Simulation summary

Compound  Space group  System  Theory  Remark  Result
α-cristobalite SiO2(101) with 4.9 single silanols per nm²  -  band of the skeletal bend at C bonded to three C and Ru (2 modes per cell) at the reacting site before the step O-Ru(EtCp)* + N2H4 → O-Ru(NHNH2)* + EtCpH (earlier: Ru(EtCp)(dmpd) binds at O-H and loses dmpd as Hdmpd; dmpd = 2,4-dimethylpentadienyl), 1.6 nm² cell  r2SCAN+rVV10  -  proportion of the band due to the named motion 28 %
MgO  Fm-3m  Li on Mg's site next to N on O's site, charge +3, spin 1/2, about Cs symmetry  PBEsol on HSE06 geometries  -  total lithium spin population 0.03 electrons; total magnesium spin population 0.03 electrons; total nitrogen spin population 0.52 electrons; total oxygen spin population 0.41 electrons
InGaZnO4 with an amorphous structure  -  reaction Zn-O + NH3 → Zn-NH2 + H-O of one molecule with one Zn-O bond, for cleavage of one typical 2.01 Å bond between the Zn under attack (bound to 4 O) and the departing O (bound to 2 Zn and 2 In, at 107°, 118° and 127° to that bond)  rev-vdW-DF2 on r2SCAN+rVV10 geometries  the same calculation in r2SCAN+rVV10 missed its lab check on reaction energies; a learned potential made the glass; other bonds change too; the search is unsure in glasses with a metal; the molecule falls apart with next to no barrier  product-state energy with the free molecule plus empty glass as the zero of energy (negative = more stable) 1.68 eV
amorphous Ga-Zn-O with Ga:Zn = 1:1  -  O atom (bonded to 2 Ga and 1 Zn; 3.10 Å from the defect) at an O vacancy (charge +2; the missing O was bonded to 2 Ga and 1 Zn; nearest metals Ga at 2.7 Å, Ga at 3.2 Å, Ga at 3.3 Å, Zn at 3.4 Å and Ga at 3.5 Å)  r²SCAN  not checked against measurements; a learned potential made the glass; includes a lasting rearrangement of the glass; without the cell's charged background, about 0.2 eV higher per unit of positive charge; with the core hole its sign may differ  initial-state ΔBE(O 1s) vs. the O mean in the defect-free film 0.65 eV; initial-state ΔBE(O 1s) vs. the same atom without the defect 0.11 eV
β-Ga2O3  C2/m  Li on Ga's site next to Zr on Ga's site, charge 0, spin 1/2, on the Ga site with 4 O at a mean 1.84 Å and the Ga site with 6 O at a mean 2.00 Å, about C1 symmetry, nucleus: Zr with 6 O at 1.92 to 2.29 Å, part of the defect, 4.48 Å from the atom with the most spin  r2SCAN on HSE06 geometries  the isotropic part is numerically unsure by about 3 MHz; the isotropic part lacks core polarization; in a test radical the isotropic part was over 25% off the all-electron value  isotropic component of the ⁹¹Zr hyperfine tensor -0.49 MHz
amorphous Si2N2O with 1.7 NH2, 3.4 OH and 3.4 NH per nm², after adsorbing 5.1 HF per nm²  -  1.18 nm² cell  r2SCAN+rVV10  a rebuilt layer, which a real surface needn't reach; one patch of a glass that a learned potential made; the starting surface has a lower form  avg. Bader partial charge, added F on 1 Si -0.88 e; ⟨d(F–Si)⟩ for added F bonded to 1 Si 1.588 angstrom
gas-phase abstraction reaction of SiH2I2 with GeH3 to give SiH2I and GeH3I  -  -  ωB97M-V//ωB97X-D3(BJ)  -  ΔrH(298 K) 23.9 kJ/mol; molar Gibbs energy change on reaction at 100 °C and a pressure of 1 bar 19.8 kJ/mol; molar Gibbs energy change on reaction at 200 °C and a pressure of 1 bar 18.4 kJ/mol; molar Gibbs energy change on reaction at 300 °C and a pressure of 1 bar 17.0 kJ/mol; molar Gibbs energy change on reaction at 400 °C and a pressure of 1 bar 15.6 kJ/mol
Si(111), with one H on each top Si atom  -  Cl atom (bonded to Si of the surface) of reacted SOCl2 (split into ClOS (on Si) and Cl (on Si)), coverage 0.87 per nm²  PBEsol ΔSCF on r2SCAN+rVV10 geometries  not checked against measurements; other products may be lower  Cl 2p3/2 BE shift (reference: Cl attached to S in SOCl2 vapor) -2.42 eV
HfZrO4  Pc  F on O's site next to Sc on Hf's site, polar orthorhombic phase, Hf and Zr in alternate (001) planes, charge -1, spin 1/2, on the O site with 2 Hf and 1 Zr at a mean 2.11 Å, about C1 symmetry, nucleus: Zr with 7 O at 2.06 to 2.26 Å, 3.52 Å from the atom with the most spin  DD-PBE0 on HSE06 geometries  hardly checked against measurements for such a metal; the orbital term is left out, and may be large; the isotropic part lacks core polarization  Zr-91 spin-dipolar hyperfine constant A_dip (A∥ = A_iso + 2A_dip) 1.16 MHz
decomposition of surface-bound Al(CH3)3Cl to surface-bound Al(CH3)3 and chlorine adatom on Rh(100)  -  -  RPBE//rev-vdW-DF2  this method puts whole depositions too far uphill  reaction energy relative to isolated adsorbed species, without coadsorbate interactions -0.69 eV
SiCl2SiCl3* dissociation into SiCl3* + SiCl2* on the silicon-terminated (210) surface of HfSi (b < c < a setting)  -  -  r2SCAN+rVV10//rev-vdW-DF2  the same calculation in rev-vdW-DF2 missed its lab check; the saddle is mainly another motion than the bond's breaking; further bonds break past the saddle  energy barrier for the surface reaction from the adsorbed initial state 1.13 eV
AlGaSb2  #115  potassium at an interstitial site (K_i), alloy with an ordered atomic arrangement  DD-RSH-CAM  a lower state may be missing; this method missed its lab check  most positive stable charge 1 e; lowest stable charge state 0.00 e